{"compound": "Sb4Te5Se", "space_group": "P2/m", "method": "r²SCAN+rVV10", "calculated monolayer E_g,dir − E_g [eV]": 0.23, "depth of the highest occupied state below the vacuum level in an isolated layer [eV]": 5.035, "vacuum-level shift from one side of a freestanding layer to the other [eV]": 0.00, "calculated bulk-to-monolayer band-gap widening [eV]": 0.57, "net sheet magnetisation of a free-standing layer [μB per nm²]": 0}